Simulation summary

We ran r²SCAN on rock-salt TiC (#225) and found that its shear modulus is 193 GPa and its E-modulus is 466 GPa. Measurements on TiC (Fm-3m) find a shear modulus of 186 GPa (single crystal, 298 K, carbon-deficient, C/Ti 0.91) and a Young's modulus of 451 GPa (fcc).